First-principles data

When MgSe (zinc blende, F-43m) is measured, the band gap is 4.05 eV (300 K). magnesium selenide (space group P4/nmm, No. 129) was studied in M05-2X, where its calculated band gap equals 5.41 eV. Within GGA-PBEsol, SnPtScLi (space group F-43m, No. 216) is found to have an elastic constant C44 of 95.19 GPa, a Poisson's ratio (Hill average) of 0.269, a longitudinal speed of sound in a polycrystal of 4.726 km/s, a transverse speed of sound in a polycrystal of 2.657 km/s and an elastic Debye temperature of 344.3 K. Within GGA-PBEsol, In2GaBAs4 (space group P3m1, No. 156) is found to have a volume of 23.0 Å³ per atom. Within HSE, GaLuK2O4 (space group P2/m, No. 10) is found to have a calculated band gap of 4.25 eV. Experiment gives unstrained BaO (NaCl type, Fm-3m) a smallest direct gap of 3.98 eV (single crystal, 2 K, direct gap at X point). Within DSH, rock-salt BaO (space group Fm-3m) (+2.4% biaxial strain in the (001) plane, other dimensions held) is found to have a calculated smallest direct gap of 4.713 eV. dihafnium sulfide (space group P63/mmc, No. 194) (biaxially strained by +2.4% in the (10-10) plane, cell otherwise fixed) was studied in HSE, where its calculated band gap equals 0.00 eV. BiInY2O7 (space group Ama2, No. 40) was studied in GGA-PBEsol, where its formation energy equals -2.32 eV per atom. GaAl2PBi2 (space group P3m1, No. 156) (cell parameters taken from GaAl2PSb2) was studied in r²SCAN, where its calculated band gap equals 0.00 eV.